Simulation summary

GeH4 on a GaN(0001) slab with OH on three out of four top Ga atoms and H2O on the others, 0.95 intact molecules per nm² by r2SCAN+rVV10 (remark: the slab has an unscreened polarization field; the surface is metastable, as it has a lower form) → nearest nonbonded approach of adsorbate Ge to surface O 3.18 angstrom, largest Δd(Ge-H) on adsorption 0.005 angstrom